Simulation summary

Formula, Space group, System, Theory, Remark, Result, experimental value
Cs2LuAgCl6, Fm-3m, "neutral Cl vacancy, 40-atom cell", PBEsol+SOC, -, total spin magnetic moment of the cell 0.999 μ_B; max. atomic spin moment m_s 0.236 μ_B; largest orbital moment magnitude on any atom 0.001 μ_B, -
molybdenum hemicarbide, Pnnm, -, r²SCAN, -, formation energy -0.2 eV atom⁻¹, "Mo2C (hexagonal, P63/mmc): formation enthalpy = -11 kcal/mol"
Ca2Au3InGa4, P-4m2, -, r²SCAN, -, volume 21 Å^3/atom, -
(010) germanium(IV) sulfide surface, Fdd2, 9.4 Å thin film, optPBE-vdW, -, calculated lowest direct bandgap 1.632 eV, -
KCuO2, Cmcm, -, r²SCAN, -, calculated band gap 1.3 eV, -
AsIrTe, -, "film with its surfaces parallel to the (010) planes, thickness ≈ 12 Å", r²SCAN, -, ionization potential (IP) 5.1 eV, -
La₂Pt₃NiIn₂ intermetallic, P3m1, "(112̄0) surface plane, 11.4 Å thin film", BEEF-vdW, -, vacuum work function 3.6 eV, -
Fe2Pt3Ni, P4/mmm, "(110) surface, 7.6 Å film", PET-OMat-S (machine-learned potential), -, surface energy γ 2.1 J m⁻², -
CrPd4, I4/m, "(110) surface, 4.3 Å film", HSE06, not the ground state, calculated band gap 0.0 eV, -
NiCl2, P63mc, "Se substituting for Cl (site 2 of 2), 1 in 16", HSE06, doubtful: it includes the strain energy of another functional's geometry, energy of substitution 2.6 eV, -
V6SnGe, Pm-3, "Ga substituting for Sn, 1 in 4", rVV10, doubtful: it includes the strain energy of another functional's geometry, energy of substitution -0.7 eV, -
strontium bismuth bromide Sr₄BiBr₅, C2/m, "(100) surface plane, 9.2 Å thin film", HISS+SOC, -, calculated band gap 2.0 eV, -
cobalt copper oxide CoCuO₃, R3̄, -, PBEsol, -, calculated band gap 0.0 eV, -
ordered PtGe₀.₅Si₀.₅, P2₁/m, "neutral Si-on-Pt antisite defect (Si_Pt) (site 2 of 2), 32-atom cell, μ_i = μ_i(pure element)", r²SCAN, -, E_form 2.8 eV, -
Al₃Ca₃NbO₁₄Si₂, P321, -, LDA, -, calculated widest band gap in the vicinity of the Fermi level 4.018 eV; calculated energy gap between occupied and unoccupied states 4.018 eV, -
ordered In₀.₇₅Ga₀.₂₅P, P4̄m2, "neutral missing In atom (v_In) (site 1 of 2), 32-atom cell, μ_i = μ_i(pure element)", PET-MAD-S 1.6 (machine-learned potential), -, E_form 4.4 eV, -
Hf2SnSe6, P-31m, "sheet, 1 layer", HSE12, -, CBM depth below vacuum 5.4 eV, -
ordered In₀.₈₇₅Al₀.₁₂₅P, Fmm2, "neutral P-on-In antisite defect (P_In) (site 1 of 3), periodic cell with 32 atoms", HSE06, -, calculated widest band gap in the vicinity of the Fermi level 0.278 eV; calculated energy gap between occupied and unoccupied states 0.179 eV; total spin magnetic moment of the cell 0.000 μ_B; max. atomic spin moment m_s 0.000 μ_B, -
CaPtCuGa2, P4/nmm, "(100) surface, 6.4 Å film", SG4, doubtful, DOS within ~0.2 eV of E_F 0.389 states/eV per atom, -
(001) AsBaF surface, Cmcm, 10.8 Å thin film, r2SCAN+SOC, doubtful: it includes the strain energy of another functional's geometry, surface energy γ 0.4 J m⁻², -
Sc₃Pt₂Au intermetallic, P4/mmm, -, r²SCAN, -, DOS within ~0.4 eV of E_F 0.587 states/eV per atom, -
D019 Fe3Sn, P63/mmc, "Cd substituting for Fe, 1 in 18", optB88-vdW, doubtful: it includes the strain energy of another functional's geometry, energy of substitution 1.3 eV, -
Ba₃In₃Ga₂ intermetallic, P6₃/mmc, "neutral In-on-Ga antisite defect (In_Ga), periodic cell with 32 atoms", vdW-DF, -, DOS within ~0.4 eV of E_F 0.529 states/eV per atom, -
AsBa₂O₆Sc, Fm3̄m, "S-on-O substitution (S_O), 1/24 substitution", r2SCAN+rVV10, -, energy of substitution 4.5 eV, -